When LaCoZnGa2 [P4/mmm] is calculated with r2SCAN meta-GGA, the states at the Fermi level is 0.16 per eV per atom.

We ran r2SCAN meta-GGA on YMg14Sb [Amm2] and found that its states at the Fermi level is 0.39 per eV per atom.

We ran r2SCAN meta-GGA on holmium palladium silicide (HoPd2Si2) [I4/mmm, No. 139] and found that its states at the Fermi level is 0.42 per eV per atom.

We ran r2SCAN+rVV10 on Ba4In6Bi7 [Im-3m] and found that its states at the Fermi level is 0.28 per eV per atom.

We ran r2SCAN meta-GGA on SnPt$_{4}$Y$_{2}$Ge$_{3}$ [P-4m2] and found that its states at the Fermi level is 0.63 per eV per atom.

We ran r2SCAN meta-GGA on Y2Pd9Sb [P4/mmm] and found that its states at the Fermi level is 0.17 per eV per atom.

We ran r2SCAN meta-GGA on MoSc$_{5}$N$_{6}$ [C2/m] and found that its states at the Fermi level is 0.12 per eV per atom.

We ran r2SCAN meta-GGA on LaPd2SnSb [P4/nmm] and found that its states at the Fermi level is 0.37 per eV per atom.